Simulation summary

MoSe2, sheet, -1% biaxial strain in its plane / DFT (PBEsol) / lowest ω_opt(Γ) (< 0 if imaginary) 169.1 cm⁻¹